Computed values

## Ca2Pd2In (space group C2/c, no. 15)
PET-OMAD-S (machine-learned potential) results
G_VRH: 24.75 GPa
polycrystalline Young's modulus (Hill): 65.67 GPa
Voigt-Reuss-Hill Poisson ratio ν_VRH: 0.327
longitudinal wave speed cL in a polycrystal: 3.982 km/s
transverse elastic wave velocity in the polycrystal: 2.020 km/s
θD from the mean sound velocity: 239.4 K

## CuSi2P3 (space group Cm, no. 8)
SevenNet-l3i5 (machine-learned potential) results
G_VRH: 38.13 GPa
polycrystalline Young's modulus (Hill): 99.97 GPa
Voigt-Reuss-Hill Poisson ratio ν_VRH: 0.311
longitudinal wave speed cL in a polycrystal: 6.491 km/s
transverse elastic wave velocity in the polycrystal: 3.400 km/s
θD from the mean sound velocity: 433.3 K

## Zn4SbPN6 (space group Cm, no. 8)
PET-OMAD-S (machine-learned potential) results
G_VRH: 76.93 GPa
polycrystalline Young's modulus (Hill): 198.5 GPa
max. Γ phonon freq. (computed cell): 891.4 cm⁻¹
formation energy referenced to the Cmc21 phases of Zn2PN3 and Zn2SbN3: 18.73 meV atom⁻¹
Voigt-Reuss-Hill Poisson ratio ν_VRH: 0.290
longitudinal wave speed cL in a polycrystal: 6.623 km/s

## Sc6BiSb2Se3 (space group C2/m)
PET-MAD-S 1.6 (machine-learned potential) results
G_VRH: 41.85 GPa
polycrystalline Young's modulus (Hill): 103.9 GPa
max. Γ phonon freq. (computed cell): 220.6 cm⁻¹
formation energy referenced to the R-3m phases of Sc2BiSe and Sc2SbSe: 4.615 meV atom⁻¹
Voigt-Reuss-Hill Poisson ratio ν_VRH: 0.241
longitudinal wave speed cL in a polycrystal: 4.619 km/s

## SiS2 (silicon disulfide) (space group C2/c, no. 15)
r2SCAN+D3(BJ) results
G_VRH: 8.28 GPa
polycrystalline Young's modulus (Hill): 21.41 GPa
Voigt-Reuss-Hill Poisson ratio ν_VRH: 0.293

## Hf3Ru2Ni (space group P4/mmm)
MACE-MPA-0 (machine-learned potential) results
G_VRH: 60.69 GPa
polycrystalline Young's modulus (Hill): 162.2 GPa
elastic modulus C11: 279.1 GPa
elastic modulus C12: 117.0 GPa
elastic modulus C13: 122.0 GPa
elastic modulus C33: 217.0 GPa

## NbW3 (space group Immm, no. 71)
MACE-MPA-0 (machine-learned potential) results
G_VRH: 126.7 GPa
polycrystalline Young's modulus (Hill): 336.9 GPa
max. Γ phonon freq. (computed cell): 245.0 cm⁻¹
Voigt-Reuss-Hill Poisson ratio ν_VRH: 0.329
longitudinal wave speed cL in a polycrystal: 5.543 km/s
transverse elastic wave velocity in the polycrystal: 2.797 km/s

## Mg4La4Bi3SbO2 (space group Amm2)
MACE-MPA-0 (machine-learned potential) results
G_VRH: 25.72 GPa
polycrystalline Young's modulus (Hill): 66.73 GPa
max. Γ phonon freq. (computed cell): 267.3 cm⁻¹
formation energy referenced to the I4/mmm phases of Mg2La2Sb2O and Mg2La2Bi2O: 4.246 meV atom⁻¹
Voigt-Reuss-Hill Poisson ratio ν_VRH: 0.297
longitudinal wave speed cL in a polycrystal: 3.592 km/s

## HfSn2PtSe8 (space group Cm)
PET-OMAD-S+D3(BJ) (machine-learned potential) results
G_VRH: 21.86 GPa
polycrystalline Young's modulus (Hill): 56.28 GPa
Voigt-Reuss-Hill Poisson ratio ν_VRH: 0.287

## SrPdTe (space group P-6m2, no. 187)
PET-MAD-S 1.6 (machine-learned potential) results
G_VRH: 29.04 GPa
polycrystalline Young's modulus (Hill): 74.92 GPa
elastic modulus C11: 127.3 GPa
elastic modulus C12: 66.32 GPa
elastic modulus C13: 28.51 GPa
elastic modulus C33: 72.46 GPa

## BaRh2Sb (space group R-3m)
PET-OMat-S (machine-learned potential) results
G_VRH: 25.11 GPa
polycrystalline Young's modulus (Hill): 67.25 GPa
elastic modulus C11: 148.5 GPa
elastic modulus C12: 70.69 GPa
elastic modulus C13: 32.62 GPa
elastic modulus C33: 91.28 GPa

## AuCu2Ag4In2 (space group Cm, no. 8)
PET-OMat-S (machine-learned potential) results
G_VRH: 15.47 GPa
polycrystalline Young's modulus (Hill): 43.90 GPa
max. Γ phonon freq. (computed cell): 153.9 cm⁻¹
formation energy referenced to the C2/m phases of AuAg6In2 and AuCu6In2: 39.85 meV atom⁻¹
Voigt-Reuss-Hill Poisson ratio ν_VRH: 0.419
longitudinal wave speed cL in a polycrystal: 3.264 km/s